KHf₂GeTe₂ in P6₃/mmc was studied in r2SCAN+rVV10, where its ΔEf equals -0.99 eV/atom.